Simulation summary

We ran PBEsol on rock salt-type AlN:Be,Sn (25% Be, 25% Sn, relative to all cations) (stress-free, one quasi-random Al24Be12Sn12N48 cell) (remark: the same calculation in r2SCAN+rVV10 missed its lab check) and found that its energy above the wurtzite phase is 390.5 meV per formula unit. We ran LDA on zb-GaN:Be,Zr with Be on 16.7% and Zr on 16.7% of cation sites (stress-free, one quasi-random Ga32Be8Zr8N48 cell) (remark: not checked against measurements; sensitive to the k-mesh or electronic state) and found that its energy above the wurtzite phase is 23.1 meV per formula unit. We ran PBEsol on layered hexagonal (held flat) GaN with Zn on 25% of the cation sites and Mo on 8.33% of the cation sites (stress-free, one quasi-random Ga32Zn12Mo4N48 cell) (remark: not checked against measurements; an electronic state is unsure; a structure has almost no gap, so the k-mesh may be too coarse; a structure wasn't relaxed in its final electronic state) and found that its energy above the wurtzite phase is 310.0 meV per formula unit. We ran PBEsol on layered hexagonal GaN co-doped with 16.7 cat% Be and 16.7 cat% Ge, held flat (stress-free, one quasi-random Ga32Be8Ge8N48 cell) (remark: not checked against measurements) and found that its energy above the wurtzite phase is 444.7 meV per formula unit. We ran HSE06 on r2SCAN+rVV10 geometries on layered hexagonal AlN co-doped with 16.7 cat% Li and 16.7 cat% Ta, held flat (stress-free, one quasi-random Al32Li8Ta8N48 cell) (remark: not checked against measurements) and found that its energy above the wurtzite phase is 34.9 meV per formula unit. When zb-AlN:Zn,Ge with Zn on 16.7% and Ge on 16.7% of cation sites (stress-free, one quasi-random Al32Zn8Ge8N48 cell) is calculated with r2SCAN+rVV10 (remark: not checked against measurements), the energy above the wurtzite phase is -0.8 meV per formula unit. We ran LDA on zb-GaN:Sr,Hf with Sr on 4.17% and Hf on 4.17% of cation sites (stress-free, one quasi-random Ga44Sr2Hf2N48 cell) (remark: not checked against measurements) and found that its energy above the wurtzite phase is 33.4 meV per formula unit. When sphalerite-type ZnO with In occupying 12.5% of the cation sublattice and compensating vacancies occupying 6.25% of it (stress-free, one quasi-random Zn39In6O48 cell) is calculated with LDA (remark: not checked against measurements), the energy above the wurtzite phase is 19.8 meV per formula unit. We ran PBEsol on rock salt Al0.67Sc0.33N with Mg on 4.17% of the cation sites and Si on 4.17% of the cation sites (stress-free, one quasi-random Al28Sc16Si2Mg2N48 cell) (remark: the same calculation in r2SCAN+rVV10 missed its lab check) and found that its energy above the wurtzite phase is 37.3 meV per formula unit. When layered hexagonal AlN co-doped with 8.33 cat% In and 8.33 cat% La, held flat (stress-free, one quasi-random Al40In4La4N48 cell) is calculated with r2SCAN (remark: not checked against measurements), the energy above the wurtzite phase is 318.3 meV per formula unit. We ran r2SCAN+rVV10 on layered hexagonal (held flat) Al0.67Sc0.33N with C on 4.17% of the anion sites and O on 4.17% of the anion sites (stress-free, one quasi-random Al32Sc16C2N44O2 cell) (remark: not checked against measurements) and found that its energy above the wurtzite phase is 87.0 meV per formula unit. When zinc blende ZnS with Ca on 25% of the cation sites (stress-free, one quasi-random Zn36Ca12S48 cell) is calculated with r2SCAN (remark: not checked against measurements), the energy above the wurtzite phase is 29.1 meV per formula unit. When layered hexagonal GaN co-doped with 25 cat% Ca and 25 cat% Ge, held flat (stress-free, one quasi-random Ga24Ca12Ge12N48 cell) is calculated with LDA (remark: not checked against measurements), the energy above the wurtzite phase is 311.1 meV per formula unit.